Computed values

Crystal	System	Method	Remark	Br 3d5/2 core-level binding energy (CLBE, from the surface's pre-adsorption vacuum level, aligned to one measured peak) [eV]
bare (1̄11) surface of monoclinic ZrO₂	Br atom (bonded to H, and to Zr of the surface) of intact adsorbed HBr, surface coverage 0.75 nm⁻²	PBEsol ΔSCF on r2SCAN+rVV10 geometries	its lab check passed, but had no case like this; at best metastable, as a reacted form is lower	76.67
α-cristobalite SiO₂(101) surface with 4.9 single silanol groups per nm²	Br atom (in BBr2; bonded to B; one of 2 alike) of the adsorbed product of the step O-H* + BBr3 → O-BBr2* + HBr, surface coverage 0.61 nm⁻²	HSE06 ΔSCF on r2SCAN+rVV10 geometries	its lab check passed, but had no case like this; the product may have lower forms	75.87
AlN(0001) with 75% OH and 25% H₂O on the top-layer Al sites	Br atom (no bond to the surface; accepting 3 H bonds from O) of reacted HBr (split into Br (with no bond to the surface) and H (on O)), surface coverage 1.00 nm⁻²	PBEsol ΔSCF on r2SCAN+rVV10 geometries	its lab check passed, but had no case like this; the slab has an unscreened polarization field; the surface is metastable, as it has a lower form; the slab's own field lowers the top's lines by roughly 0.55 eV against the substrate's; other products may be lower	72.84
Si(111), with one OH on each top Si atom	Br atom (no bond to the surface; accepting 3 H bonds from O) of reacted HBr (split into Br (with no bond to the surface) and H (on O)), coverage 0.87 per nm²	PBEsol ΔSCF on r2SCAN+rVV10 geometries	its lab check passed, but had no case like this; an idealized termination; other products may be lower	72.96